{"compound": "orthorhombic Sc₂PSe", "space_group": "Pmmn", "system": "-0.75% (001) biaxial strain", "method": "HSE12", "atomic volume [Å³ per atom]": 19.2}
{"compound": "monoclinic Ga₂Te₂S₃", "space_group": "C2/m", "method": "rev-vdW-DF2", "directionally averaged hole effective mass (harmonic mean) [mₑ]": 0.203}
{"compound": "rhombohedral Zr₆O₃N", "space_group": "R32", "system": "50% unlike-species pairs, R32 ordering", "method": "r2SCAN meta-GGA", "atomic volume [Å³ per atom]": 14.4}
{"compound": "rhombohedral VTa₃C₃Si", "space_group": "R3m", "method": "r2SCAN meta-GGA", "atomic volume [Å³ per atom]": 12.0}
{"compound": "rhombohedral Cd₅Mg₂Te₇", "space_group": "R3m", "system": "-2.4% [0001] uniaxial strain", "method": "r2SCAN meta-GGA", "atomic volume [Å³ per atom]": 34.5}
{"compound": "tetragonal BeCdSnPbP₄", "space_group": "I4̄", "method": "MACE-MPA-0 (machine-learned potential)", "bulk modulus B0 [GPa]": 66}
{"compound": "trigonal Al₆Se₅S", "space_group": "P3m1", "system": "under 2 GPa", "method": "r2SCAN+D4", "me* [mₑ]": 0.43}
{"compound": "rhombohedral Li₃In₂", "space_group": "R3̄m", "system": "+1% (0001) biaxial strain", "method": "r2SCAN meta-GGA", "density of electronic states g(E) within roughly 0.2 eV on either side of the Fermi level [states/eV per atom]": 0.204, "E(ε) − E(0) [meV atom⁻¹]": 0.808, "mean biaxial stress (tension positive) [GPa]": 1.049}
{"compound": "monoclinic In₂O₃", "space_group": "C2/m", "observed": "In2O3 (phase not stated): density 7.179 g/cm³ (cubic)", "method": "DFT (PBEsol)", "ρ_calc [g cm⁻³]": 7.504, "mean nearest-neighbor separation [Å]": 2.138, "lattice constant a [Å]": 13.62, "cell length b [Å]": 3.316, "c-axis lattice parameter [Å]": 8.328, "angle β between the conventional lattice vectors a and c [deg]": 101.6}
{"compound": "tetragonal V₅Ga₄", "space_group": "I4/mmm", "method": "DFT (PBEsol)", "density of electronic states g(E) within roughly 0.2 eV on either side of the Fermi level [states/eV per atom]": 0.534}
{"compound": "hexagonal Ti₃Ir₃Ge₂Si", "space_group": "P6̄2m", "method": "DFT (PBEsol)", "ΔEf [eV per atom]": -0.85}
{"compound": "trigonal Sr₂AgHgBi₂", "space_group": "P3m1", "method": "r2SCAN meta-GGA", "atomic volume [Å³ per atom]": 31.7}
{"compound": "rhombohedral CaLa₂MnO₆", "space_group": "R3̄", "method": "HSE06 hybrid DFT", "atomic volume [Å³ per atom]": 13.0}
{"compound": "cubic TaIrCoCu", "space_group": "F4̄3m", "method": "MACE-MPA-0 (machine-learned potential)", "elastic modulus C11 [GPa]": 220.7, "elastic modulus C12 [GPa]": 225.8, "elastic modulus C44 [GPa]": 124.1}
{"compound": "triclinic C₁₂H₂₄N₂S₂", "space_group": "P1̄", "system": "under 3 GPa", "method": "HISS", "computed band gap [eV]": 3.23}
{"compound": "monoclinic SiSe₂", "space_group": "P2₁/c", "system": "uniaxial [010] strain of -3%, laterally clamped", "observed": "unstrained SiSe2 (phase not stated): band gap 2.4 eV", "method": "HSE06 hybrid DFT", "computed band gap [eV]": 3.10}